Computed values

1. AgTi₂ (I4/mmm, No. 139), Y_Ti center, 1 out of 18: SCAN+rVV10 (remark: doubtful: it includes the strain energy of another functional's geometry) substitution energy 0.8 eV
2. Sc₄YMg (P4/mmm, No. 123), La_Y center, 1 out of 4: DFT-HSE06 (remark: doubtful: it includes the strain energy of another functional's geometry) substitution energy 0.0 eV
3. TaSSe, Cl_S center in a sheet, 1 out of 12: DFT-PBEsol substitution energy -0.6 eV
4. pyrite-type SnO₂ (Pa3̄, No. 205), Ta_Sn center, 1 out of 8: vdW-DF-C09 substitution energy -3.8 eV
5. Ru₂TaTi (Cmmm, No. 65), Ni_Ru center (site 1 of 2), 1 out of 12: DFT-PBEsol substitution energy 0.4 eV
6. K₂BC₃N₃ (Fdd2, No. 43), Ge_N center (5-fold site), 1 out of 12: DFT-PBEsol substitution energy 3.8 eV
7. Mo₃Ti₂Si₄ (P2₁/c, No. 14), Ge_Si center (next to 4 Mo, 1 Si and 4 Ti), 1 out of 16: DFT-PBEsol substitution energy 0.5 eV
8. Sn₂La₆NO (Fm3̄m, No. 225), F_O center, 1 out of 4: DFT-r2SCAN (remark: doubtful) substitution energy 0.8 eV